Simulation summary

Al₄CoLa (space group Pmma, #51), relaxed using the r2SCAN functional, b the shortest axis and a the longest by HSE06 + Boltzmann transport with a constant mean free path (remark: the same calculation in r2SCAN missed its lab check; a component's sign depends on the scattering that is assumed) → initial slope dρ_H/dB of the ordinary Hall resistivity for B ∥ a at 295 K (negative if electron-like) -12.0 ×10⁻¹⁰ m³/C, ordinary Hall coefficient R0 at 295 K in a weak field parallel to b (negative for electron-like carriers) -0.729 ×10⁻¹⁰ m³/C, ordinary Hall resistivity per unit field ρH/B at 295 K for weak B along c (negative for electron-like conduction) -69.9 ×10⁻¹⁰ m³/C, orientation-averaged normal Hall coefficient at 295 K (low field, negative for n-type conduction) -27.5 ×10⁻¹⁰ m³/C
BaZn2Sn2 (space group P4/nmm), r2SCAN structure by LAK + Boltzmann transport with a constant mean free path (remark: the same calculation in r2SCAN missed its lab check; may not be converged; so anisotropic that a polycrystal's value can lie far from the mean) → initial slope dρ_H/dB of the ordinary Hall resistivity for B ∥ a at 295 K (negative if electron-like) 10.8 ×10⁻¹⁰ m³/C, ordinary Hall resistivity per unit field ρH/B at 295 K for weak B along c (negative for electron-like conduction) 1.94 ×10⁻¹⁰ m³/C, orientation-averaged normal Hall coefficient at 295 K (low field, negative for n-type conduction) 7.87 ×10⁻¹⁰ m³/C
AlNb₂C MAX phase (space group P6₃/mmc, #194), after r2SCAN structural relaxation by HSE06 + Boltzmann transport with a constant mean free path (remark: the same calculation in r2SCAN missed its lab check; so anisotropic that a polycrystal's value can lie far from the mean) → initial slope dρ_H/dB of the ordinary Hall resistivity for B ∥ a at 295 K (negative if electron-like) -3.54 ×10⁻¹⁰ m³/C, ordinary Hall resistivity per unit field ρH/B at 295 K for weak B along c (negative for electron-like conduction) -1.20 ×10⁻¹⁰ m³/C, orientation-averaged normal Hall coefficient at 295 K (low field, negative for n-type conduction) -2.76 ×10⁻¹⁰ m³/C
OsY₃ (space group Pnma, #62), r2SCAN-relaxed structure, c < a < b by r2SCAN + spin-orbit coupling + Boltzmann transport with a constant mean free path (remark: the same calculation in r2SCAN missed its lab check) → initial slope dρ_H/dB of the ordinary Hall resistivity for B ∥ a at 295 K (negative if electron-like) -9.31 ×10⁻¹⁰ m³/C, ordinary Hall coefficient R0 at 295 K in a weak field parallel to b (negative for electron-like carriers) -15.6 ×10⁻¹⁰ m³/C, ordinary Hall resistivity per unit field ρH/B at 295 K for weak B along c (negative for electron-like conduction) -2.90 ×10⁻¹⁰ m³/C, orientation-averaged normal Hall coefficient at 295 K (low field, negative for n-type conduction) -9.28 ×10⁻¹⁰ m³/C